{"compound": "uncharged 180° domain wall in a CuInP2S6-type monolayer of CuInP2S6", "system": "at +2% biaxial strain, started between two rows of mobile ions, two walls per 2 cells", "method": "LDA", "remark": "not checked against measurements; the wall may be at a saddle, and functionals differ widely", "DW energy EDW (negative if the striped state is preferred) [meV/Å]": -5.81, "ratio of the peak polar displacement between domain walls to that of the monodomain layer": 1.02}
{"compound": "uncharged 180° domain wall in an NbOI2-type monolayer of NbOCl2", "system": "started within a pair of chains, two walls per 4 cells", "method": "LDA", "remark": "not checked against measurements; the wall may be at a saddle, and functionals differ widely", "DW energy EDW (negative if the striped state is preferred) [meV/Å]": 0.35, "wall width (from the steepest gradient between rows) [Å]": 3.4, "ratio of the peak polar displacement between domain walls to that of the monodomain layer": 0.98}